1. TiAs [P6_3/mmc], -1.5% uniaxial strain parallel to [1-100]: DFT-LDA volume 16.3 Å³/atom
2. Ti4Si3Ge [Cmmm]: DFT (PBE) (remark: doubtful: it includes the strain energy of another functional's geometry) energy of formation -0.48 eV/atom